DFT results

Within r²SCAN+rVV10, La,V-codoped polar orthorhombic HfO<sub>2</sub> (Pca2₁) with 3.12% La and 3.12% V on the cation sites (fully relaxed, one Hf<sub>30</sub>LaVO<sub>64</sub> SQS, lowest unconstrained polarization switching pathway found for 32 f.u.) (remark: not checked against measurements) is found to have a switching barrier of 41.4 meV per formula unit. La,W-codoped polar orthorhombic ZrO<sub>2</sub> (Pca2₁) with 6.25% La and 3.12% W on the cation sites (mechanically free, single SQS configuration Zr<sub>29</sub>La<sub>2</sub>WO<sub>64</sub>, uniform polarization flip, spacer layers turn polar and polar layers turn into spacers) was studied in r2SCAN (remark: not checked against measurements), where its switching barrier equals 27.3 meV per formula unit, its energy of the reversed state relative to the start, with the dopants left in place equals 4.1 meV per formula unit and its spontaneous polarization (half the charge switched along c) equals 46.9 μC/cm².